Simulation summary

Task: estimate the CCSD(T)//ωB97X-D3(BJ) result for the bimolecular gas-phase exchange VOCl$_3$ + Si$_2$H$_6$ → VH(O)Cl$_2$ + SiH$_3$SiH$_2$Cl (remark: not checked against measurements).
Answer: ΔH$_r$(T = 298 K) 47.6 kJ mol⁻¹

Q: What does r²SCAN+rVV10 give for w-ZnO:Cd with Cd at 50% of cation sites (relaxed lattice parameters and positions (zero stress), one Zn$_{24}$Cd$_{24}$O$_{48}$ SQS, no configurational averaging)?
A: The cell volume per cation is 27.35 Å3, the c/a ratio is 1.581 and the u$_{avg}$ (wurtzite internal parameter) is 0.3861.

Q: What does r²SCAN-D4//ωB97X-D3(BJ) give for the EI fragmentation SnCl$_3$(NH$_2$) + e⁻ → [NH$_2$]⁺ + SnCl$_3$ + 2e⁻ (gas phase) (remark: not checked against measurements)?
A: The minimum energy thermochemically required for the reaction at 0 K is 13.85 eV.

Task: estimate the HSE06-D3(BJ)//r²SCAN+rVV10 result for the reaction SiHCl3(g) → SiCl3* + H* (dissociative adsorption) at neighbouring atoms of two dimers in one row (bare Ge and bare Ge) on clean Si(001)-(2×1) surface (periodic surface cell, 2.36 nm²) (remark: r2SCAN+rVV10 missed its lab check on barriers; a state with two lone dangling bonds may have a lower, spin-polarized form).
Answer: activation energy from the adsorbed state 0.56 eV, TS energy vs. separated reactants -0.09 eV, activation energy of the reverse reaction 1.79 eV and overall kinetic barrier (largest cumulative energy climb between any state and a later one) 0.56 eV

Q: What does HSE06-D3//r²SCAN+rVV10 give for InMe3 adsorbed on amorphous SiO2 with 4.1 OH per nm² (adsorbed without dissociation, 0.69/nm²) (remark: the same calculation in r2SCAN+rVV10 missed its lab check; one small patch, and a learned potential made the glass; the surface is metastable, as it has a lower form)?
A: The ΔE$_{ads}$ (negative means binding) is -0.80 eV.

Task: estimate the ωB97M-V//ωB97X-D3(BJ) result for the gas-phase ion-pair formation e⁻ + WCl5(SMe2) → WCl4(SMe2)⁺ + Cl⁻ + e⁻ (remark: not checked against measurements).
Answer: minimum energy thermochemically required for the reaction at 0 K 6.57 eV

Task: estimate the LAK + Boltzmann transport with a constant mean free path result for the lithium platinum hydride Li$_2$PtH$_2$ (Immm) (r2SCAN-optimized geometry with lattice parameters a < b < c) (remark: the same calculation in r2SCAN missed its lab check; the mean Hall coefficient's sign depends on the scattering that is assumed; so anisotropic that a polycrystal's value can lie far from the mean; numerically unsure, as it hardly conducts in one direction).
Answer: ordinary low-field Hall coefficient R$_H$ for B ∥ a at 295 K (negative for electrons) -7.40 ×10⁻¹⁰ m³/C, ordinary R$_H$ (B ∥ b, B → 0, 295 K) 2.87 ×10⁻¹⁰ m³/C, R$_H$ (ordinary, B → 0, B ∥ c, T = 295 K, negative if electron-like) -0.008 ×10⁻¹⁰ m³/C and ordinary Hall coefficient R$_0$ in the weak-field limit at 295 K, averaged over directions (negative for electron-like carriers) -1.51 ×10⁻¹⁰ m³/C

Task: estimate the r²SCAN result for a Ga atom (bonded to 4 O; 2.37 Å from the defect) at interstitial H (charge +1; as a hydroxyl; nearest metals Ga at 2.4 Å, In at 2.7 Å, Ga at 2.8 Å, In at 2.9 Å and In at 3.1 Å) in amorphous In-Ga oxide (In:Ga = 1:1) (remark: such values missed their lab check; a learned potential made the glass; includes a lasting rearrangement of the glass).
Answer: nuclear quadrupole coupling constant C_Q of ⁷¹Ga 17.6 MHz and quadrupole asymmetry parameter η 0.74

Q: What does r²SCAN-D4//ωB97X-D3(BJ) give for the gas-phase dissociative ionization e⁻ + TaCl5(NHMe2) → TaCl5⁺ + HNMe2 + 2 e⁻ (remark: not checked against measurements)?
A: The minimum energy thermochemically required for the reaction at 0 K is 11.34 eV.

Task: estimate the GGA-PBEsol result for Cl-for-Al substitution at the metastable Σ5 (310)[001] STGB of θ-CuAl2 (one segregated atom for every 0.91 nm² of boundary) (remark: not checked against measurements; a lower structure may exist; the solute relaxes over 1 Å off that site).
Answer: solute segregation energy to the energetically preferred site from a substitutional site in bulk CuAl$_2$ (negative if bound) -1.61 eV

Task: estimate the LAK on r²SCAN geometries result for an In atom (neighbours O at 2.08, 2.09, 2.11, 2.12 and 2.25 Å; nearest metal Ga at 3.12 Å; 4.31 Å from the defect) at an O vacancy (charge +1; the missing O was bonded to 1 In, 2 Ga and 1 Zn; nearest metals In at 1.8 Å, Ga at 2.1 Å, Zn at 2.1 Å, Ga at 2.2 Å and In at 3.8 Å) in amorphous mixed oxide of indium, gallium and zinc in the atomic proportions 3:1:2 (remark: a learned potential made the glass; it may ionize in a larger cell; this form is never the stable one in HSE06).
Answer: integrated s spin density within the atom's PAW sphere 0.003 electrons, p contribution to the atom's net spin in its projector augmented-wave (PAW) sphere 0.001 electrons and d contribution to the atomic spin moment inside the PAW sphere 0.000 electrons

Task: estimate the r²SCAN result for intermetallic SrPb (Cmcm) (crystal structure from r2SCAN, cell edges c, a, b in order of increasing length).
Answer: v$_F$ (Fermi-surface average) 6.27 ×10⁵ m/s

Q: What does HSE06 (relaxed in HSE06) give for N_O in low-density a-InGaZnO$_4$ (4.75 g/cm³) (O site, first coordination shell in the undefected structure: 2 Ga (1.83, 1.85 Å) + 1 Zn (1.90 Å)) (remark: a learned potential made the glass; not checked against measurements, and a related check on crystals missed; one site in one model; includes a lasting rearrangement of the glass)?
A: The effective two-electron correlation energy (U_eff) is 1.11 eV.

Task: estimate the r²SCAN+rVV10//rev-vdW-DF2 result for cyclo[C(CHC)CCHCHCH]* on Ru(0001) (remark: the same calculation in rev-vdW-DF2 missed its lab check).
Answer: formation energy with CH$_4$(g) and H$_2$(g) as reference states 7.60 eV

Task: estimate the r²SCAN on r²SCAN+rVV10 geometries result for a Ta atom (in Cl4Ta; bonded to 4 Cl, and to 2 Si and 2 Ti of the surface) of reacted TaCl5 (split into Cl4Ta (on Si and Ti) and Cl (on Ti)) on bare (001) surface of C54-TiSi$_2$ (at a coverage of 0.64/nm²) (remark: the thin slab distorts; the surface is metastable, as it has a lower form; other products may be lower).
Answer: ground-state Bader charge of Ta 1.42 e, final-state partial charge on Ta from Bader analysis, including the charge of the core hole 0.85 e and increase in the adsorbate's Bader electron population with the core hole (an overestimate of the charge transfer) 1.41

Task: estimate the r²SCAN on an unrelaxed geometry taken from a crystal result for gaseous Ti(C5Me5)(C7H15N2)(Me)2 (C7H15N2 has SMILES CCN=C[N-]C(C)(C)C) (from the crystal with space group P21/c, 4 formula units per primitive cell, hypothetical packing copied from the Zr analogue, an ordered model of a disordered crystal).
Answer: energy of the S = 1 state relative to the S = 0 state 192 kJ/mol

Task: estimate the r²SCAN+rVV10 result for the reaction HfCp(NMe2)3 → C11H22HfN3* + H* (by C-H scission; HfCp(NMe2)3 = (cyclopentadienyl)tris(dimethylamido)hafnium) at a full inhibitor layer of thiophene (bound by thiophene → C4H4S*; 2.7 per nm²) on bare W(110) (1.48 nm² cell) (remark: not checked against measurements).
Answer: apparent activation energy relative to the separated reactants 0.17 eV, activation barrier from the adsorbed state 1.21 eV and change in transition-state energy due to the inhibitor (inhibited − uninhibited, most favorable site on each) 3.39 eV

Task: estimate the HSE result for Mn replacing Al in wurtzite aluminium nitride (P6$_3$mc) (lowest-energy configuration for each charge state) (remark: not checked against measurements).
Answer: ε(+/0) − E$_v$ 1.32 eV, pressure coefficient of the (+1/0) transition level relative to the valence band maximum 13 meV/GPa and ∂(E$_{CBM}$ − ε(+1/0))/∂P 31 meV/GPa

Q: What does a mean-field microkinetic model on optB88-vdW//rev-vdW-DF2 (worse than guessing on published processes) give for the thermal ALD cycle RhH(CO)$_4$ / purge / N$_2$O / purge for Rh on Rh(111) (doses: 10 Pa for 2 s then 100 Pa for 10 s, with 5 s purges) (remark: this model missed its lab check; the model has no sink for the precursor's carbon, so any that stays limits growth)?
A: The low-temperature edge of the ALD window for temperatures scanned from 50 to 400 °C is 50 °C.

Task: estimate the r²SCAN+rVV10 result for the reaction SnCl4(g) + H* → SnCl3* + HCl(g) (exchange with a surface group; the two bonds swap partners) at a surface Si atom on (2×1) phase of H-covered Si(001) (periodic surface cell, 2.36 nm²) (remark: other bonds change too).
Answer: change in activation energy on including ZPE, with the adsorbed state as the initial state -0.09 eV, ZPE correction to the apparent activation barrier, measured from the separated reactants -0.08 eV and change in zero-point energy from the separated reactants to the separated products -0.04 eV

Q: What does rev-vdW-DF2 on r²SCAN+rVV10 geometries give for the reaction Si-O + H2O → Si-OH + H-O of one molecule with one Si-O bond in Hf$_2$Si$_2$O$_5$N$_2$ in the amorphous state (at one 1.62 Å bond selected for low transition-state and product energies, attacked Si coordinated by 3 O and 1 N, leaving O by 2 Si, Si–O–Si angle 132°) (remark: the same calculation in r2SCAN+rVV10 missed its lab check on reaction energies; a learned potential made the glass; other bonds change too; the search is unsure in glasses with a metal; includes a lasting rearrangement of the glass)?
A: The energy of the product minus that of the free molecule plus the empty glass is -0.75 eV.

Task: estimate the ωB97M-V/C-PCM//B3LYP-D4 result for Ge-Ge cleavage by HF$_2$⁻(aq) in SiGe modeled as the GeH(SiH$_3$)$_2$-GeH$_3$ cluster (3 extra explicit H2O, [etchant] = 1 M, direct, adduct-free alternative to the lowest pathway found) (remark: this method missed its lab check; ωB97M-V's barriers for Ge and SiGe are far above those from measured etch rates).
Answer: activation free energy at 25 °C (largest rise from the reactants or any earlier minimum) 173.2 kJ mol⁻¹

Task: estimate the RPBE result for Ar on Ni's site at the 1/2⟨110⟩ edge dislocation in Ni (Fm-3m) (Burgers vector 1/2⟨110⟩, line along ⟨112⟩, glide plane (111), one defect per 8.7 Å of line).
Answer: distance between Ar and its closest neighboring atom at the core 2.52 Å, net charge of Ar at the dislocation core from Löwdin population analysis 0.21 e, Hirshfeld magnetic moment of Ar at the dislocation core 0.01 μB, distance r from the core center, most stable site 3.1 Å and excess Voronoi volume of the lowest-energy site, evaluated in the undecorated dislocation core 6.4 %

Q: What does detailed balance with unit sticking on rev-vdW-DF2 give for Al(N(CH$_3$)$_2$)F$_2$(ads) on CoAl(110) terminated by a mixed Al/Co layer (remark: this method missed its lab check on binding energies)?
A: The log10 k$_{des}$(200 °C) in s⁻¹ is -4.7, the log10 k$_{des}$(300 °C) in s⁻¹ is -0.7 and the log10 k$_{des}$(400 °C) in s⁻¹ is 2.0.